DFT results

crystal  space group  case  functional  remark  result
Ge1 O4 Si1  P321, No. 150  uniaxial [0001] strain of +2%, laterally clamped  rigid-ion Morse (force field)  -  ΔE vs. the undeformed cell 4.473 meV per atom; uniaxial stress (tension positive) 3.912 GPa
CaLaSn6 intermetallic  P4/mmm, No. 123  +2% (110) biaxial strain, out-of-plane dimension fixed  PET-OMAD-S (machine-learned potential)  -  ΔE vs. the undeformed cell 7.475 meV per atom; ⟨σ∥⟩ (tension positive) 2.175 GPa
corundum-type vanadium trioxide  R-3c, No. 167  uniaxial [1-100] strain of -1%  PET-OMat-S (machine-learned potential)  -  ΔE vs. the undeformed cell 0.560 meV per atom; uniaxial stress (tension positive) -1.722 GPa
AuTeI  P21/c  +3% biaxial strain in the (010) plane, other dimensions held  SevenNet-l3i5+D3(BJ) (machine-learned potential)  doubtful: it relaxed to a cell whose proportions differ from the given one's by over 8%  ΔE vs. the undeformed cell 8.523 meV per atom; ⟨σ∥⟩ (tension positive) 1.314 GPa
hawleyite (cadmium(II) sulfide)  -  uniaxial [001] strain of +2%  Stillinger-Weber (force field)  -  ΔE vs. the undeformed cell 2.720 meV per atom; uniaxial stress (tension positive) 1.762 GPa
RbZn4As3  P4/mmm  +0.75% biaxial strain in the (001) plane  PBE  -  ΔE vs. the undeformed cell 0.691 meV per atom; ⟨σ∥⟩ (tension positive) 0.614 GPa
Mg2Zn3O5 (magnesium zinc oxide)  C2/m, No. 12  +1.5% shear, axes [010] and [100]  PBE  -  ΔE vs. the undeformed cell 0.719 meV per atom; shearing stress 1.545 GPa
TiO2  P3121  +1% uniaxial strain along [11-20]  PET-MAD-S 1.6+D3(BJ) (machine-learned potential)  -  ΔE vs. the undeformed cell 0.239 meV per atom; uniaxial stress (tension positive) 0.406 GPa
hexagonal diamond (carbon)  -  (10-10) plane strained biaxially by -1.5%  RPBE  -  ΔE vs. the undeformed cell 12.03 meV per atom; ⟨σ∥⟩ (tension positive) -19.53 GPa
Y6ScInN8 (yttrium scandium indium nitride)  C2/m, No. 12  uniaxial [001] strain of +2.4%  LDA  -  ΔE vs. the undeformed cell 6.707 meV per atom; uniaxial stress (tension positive) 6.725 GPa
Zn4S3Se  Pm  +0.75% uniaxial strain along [001]  Stillinger-Weber (force field)  -  ΔE vs. the undeformed cell 0.309 meV per atom; uniaxial stress (tension positive) 0.649 GPa
akimotoite (magnesium metasilicate)  R-3, No. 148  (0001) plane strained biaxially by +3%  r2SCAN  -  ΔE vs. the undeformed cell 26.55 meV per atom; ⟨σ∥⟩ (tension positive) 15.97 GPa
Mo1 Se1 Te1  P-3m1, No. 164  (0001) plane strained biaxially by -2.4%  LDA  -  ΔE vs. the undeformed cell 16.86 meV per atom; ⟨σ∥⟩ (tension positive) -5.237 GPa
AgCuAl2 intermetallic  R3m, No. 160  (11-20) plane strained biaxially by -1%  PET-MAD-S 1.6 (machine-learned potential)  -  ΔE vs. the undeformed cell 1.573 meV per atom; ⟨σ∥⟩ (tension positive) -1.635 GPa
hexagonal-diamond germanium  P6_3/mmc, No. 194  uniaxial [11-20] strain of +1%  Tersoff (force field)  -  ΔE vs. the undeformed cell 1.007 meV per atom; uniaxial stress (tension positive) 1.428 GPa
VCoSi (vanadium cobalt silicide)  Pnma, No. 62  +3.38% shear, axes [001] and [010]  PET-OMAD-S (machine-learned potential)  -  ΔE vs. the undeformed cell 4.679 meV per atom; shearing stress 3.811 GPa
Ge3 Se4 Sn1  C2/m, No. 12  +1% (001) biaxial strain, out-of-plane dimension fixed  PET-OMat-S (machine-learned potential)  -  ΔE vs. the undeformed cell 1.701 meV per atom; ⟨σ∥⟩ (tension positive) 1.110 GPa
BaCaTi2O6 (barium calcium titanium oxide)  Amm2, No. 38  (001) plane strained biaxially by -1%  rigid-ion Morse (force field)  doubtful  ΔE vs. the undeformed cell 2.732 meV per atom; ⟨σ∥⟩ (tension positive) -3.672 GPa
cubic zinc telluride  -  +2.4% (001) biaxial strain, out-of-plane dimension fixed  Stillinger-Weber (force field)  -  ΔE vs. the undeformed cell 11.60 meV per atom; ⟨σ∥⟩ (tension positive) 2.686 GPa
zinc-blende BP  F-43m  -3% uniaxial strain along [111]  PBEsol  -  ΔE vs. the undeformed cell 13.96 meV per atom; uniaxial stress (tension positive) -13.05 GPa
Au7Cu3 intermetallic  C2, No. 5  (100) plane strained biaxially by -3%  EAM (force field)  -  ΔE vs. the undeformed cell 13.24 meV per atom; ⟨σ∥⟩ (tension positive) -4.868 GPa
NbWMo2 intermetallic  Pm, No. 6  (001) plane strained biaxially by -1%  PET-OMAD-S (machine-learned potential)  -  ΔE vs. the undeformed cell 3.276 meV per atom; ⟨σ∥⟩ (tension positive) -3.310 GPa
Sc3GaAlN5 (scandium gallium aluminum nitride)  I4mm, No. 107  (001) plane strained biaxially by -1.5%  MACE-MPA-0+D3(BJ) (machine-learned potential)  -  ΔE vs. the undeformed cell 6.137 meV per atom; ⟨σ∥⟩ (tension positive) -6.482 GPa
CuGa5Se8 (copper gallium selenide)  P-42m, No. 111  uniaxial [110] strain of -1.2%  PBEsol  -  ΔE vs. the undeformed cell 0.893 meV per atom; uniaxial stress (tension positive) -0.997 GPa
ZrTiN (zirconium titanium nitride)  Cmmm, No. 65  uniaxial [010] strain of +1%  PET-OMAD-S (machine-learned potential)  -  ΔE vs. the undeformed cell 1.226 meV per atom; uniaxial stress (tension positive) 2.818 GPa
Sr2ZrTiO6  Fm-3m  +2% biaxial strain in the (111) plane  PET-OMat-S+D3(BJ) (machine-learned potential)  -  ΔE vs. the undeformed cell 9.812 meV per atom; ⟨σ∥⟩ (tension positive) 5.887 GPa
titanium orthosilicate  P-6m2, No. 187  uniaxial [11-20] strain of +1%  LDA  -  ΔE vs. the undeformed cell 0.474 meV per atom; uniaxial stress (tension positive) 0.761 GPa
Al4HfZrC5 (aluminum hafnium zirconium carbide)  R3m, No. 160  (0001) plane strained biaxially by +1.6%  MACE-MPA-0 (machine-learned potential)  -  ΔE vs. the undeformed cell 7.865 meV per atom; ⟨σ∥⟩ (tension positive) 6.200 GPa
PdAu2In3 intermetallic  Cmmm, No. 65  -3% (100) biaxial strain, out-of-plane dimension fixed  PET-OMAD-S (machine-learned potential)  doubtful: it relaxed to a cell whose proportions differ from the given one's by over 8%  ΔE vs. the undeformed cell 23.30 meV per atom; ⟨σ∥⟩ (tension positive) -6.661 GPa
CdZn4SSe4  R3m  +1.5% uniaxial strain along [0001]  Stillinger-Weber (force field)  -  ΔE vs. the undeformed cell 1.453 meV per atom; uniaxial stress (tension positive) 1.374 GPa
FeNiO2 (iron nickel oxide)  C2/m, No. 12  uniaxial [010] strain of -1%  SevenNet-l3i5 (machine-learned potential)  doubtful: it relaxed to a cell whose proportions differ from the given one's by over 8%  ΔE vs. the undeformed cell 0.530 meV per atom; uniaxial stress (tension positive) -1.684 GPa
Cd3 Mg1 S2 Se2  Amm2, No. 38  (010) plane strained biaxially by -2.4%  SevenNet-0 (machine-learned potential)  -  ΔE vs. the undeformed cell 6.389 meV per atom; ⟨σ∥⟩ (tension positive) -1.554 GPa